At the HSE06+SOC level, electrons in Ag2BO2F [#63] shows an absolute Seebeck coefficient S(T = 900 K) at doping level N = 1e+18 cm⁻³ of -606 uV/K, an absolute Seebeck coefficient S(T = 900 K) at doping level N = 1e+19 cm⁻³ of -409 uV/K, an absolute Seebeck coefficient S(T = 900 K) at doping level N = 1e+20 cm⁻³ of -218 uV/K and an absolute Seebeck coefficient S(T = 900 K) at doping level N = 1e+21 cm⁻³ of -72 uV/K.

According to r2SCAN+SOC, holes in CaAgInF6 [#102] (remark: The holes are so heavy that they may hop rather than move in bands, which the calculation assumes) has an absolute Seebeck coefficient S(T = 900 K) at doping level N = 1e+18 cm⁻³ of 828 uV/K, an absolute Seebeck coefficient S(T = 900 K) at doping level N = 1e+19 cm⁻³ of 630 uV/K, an absolute Seebeck coefficient S(T = 900 K) at doping level N = 1e+20 cm⁻³ of 431 uV/K and an absolute Seebeck coefficient S(T = 900 K) at doping level N = 1e+21 cm⁻³ of 228 uV/K.

At the r2SCAN+SOC level, holes in half-Heusler FeZrTe (remark: The undoped crystal's own electrons and holes change the coefficient by 10 μV/K or more up to 10¹⁸ per cm³ at 900 K, and the second set's often at heavier doping and lower temperature too. Those values hang on the gap, and on giving electrons and holes the same relaxation time. r2SCAN usually makes a gap too narrow. HSE06 gives these bands a gap of 1.77 eV) shows an absolute Seebeck coefficient S(T = 900 K) at doping level N = 1e+18 cm⁻³ of 729 uV/K, an absolute Seebeck coefficient S(T = 900 K) at doping level N = 1e+19 cm⁻³ of 622 uV/K, an absolute Seebeck coefficient S(T = 900 K) at doping level N = 1e+20 cm⁻³ of 426 uV/K and an absolute Seebeck coefficient S(T = 900 K) at doping level N = 1e+21 cm⁻³ of 233 uV/K.

At the HSE06+SOC level, holes in ZnGaPS [#160] shows an absolute Seebeck coefficient S(T = 900 K) at doping level N = 1e+18 cm⁻³ of 658 uV/K, an absolute Seebeck coefficient S(T = 900 K) at doping level N = 1e+19 cm⁻³ of 460 uV/K, an absolute Seebeck coefficient S(T = 900 K) at doping level N = 1e+20 cm⁻³ of 269 uV/K and an absolute Seebeck coefficient S(T = 900 K) at doping level N = 1e+21 cm⁻³ of 114 uV/K.